Computed values

1. initially bare Cu(111), then modified (added F: 9.1 per nm²), recoil ejection of F from the surface, kick along the outward normal to the F atom, which has 3 F-Cu bonds to the surface and is outermost, 0.66 nm² cell at 0 K, one trajectory after a recoil of 4.12 eV: r2SCAN molecular dynamics maximum attractive force on the departing F atom 2.77 eV/Å, fluorine height increase Δh at peak force 0.53 Å, polar emission angle as the F comes clear of the surface 5 deg, lateral KE of the ejected F as it comes clear 0.00 eV, substrate kinetic energy as the fluorine atom escapes from the surface 0.07 eV, displacement of the most displaced slab atom as the fluorine atom clears the surface 0.19 Å